Simulation summary

formula & theory & result \\
\hline
Ru (0001) (P6$_{3}$/mmc)/PdSb$_{2}$ (111) (Pa$\bar{3}$) interface & r²SCAN+rVV10 & minimum atom–atom distance between film and substrate 2.68 angstrom \\
Fm-3m Ag(110) on Pm-3m CsAu(110) & r²SCAN+rVV10 & minimum atom–atom distance between film and substrate 2.76 angstrom; interfacial dipole 1.56 eV \\